Ti2GaN in P63/mmc, gap: HSE06 by r²SCAN, with independent particles => thickness giving an optical density (OD) of 3 at a wavelength of 193 nm 42 nm, film n at 193 nm 1.49, k_film(193 nm) 2.56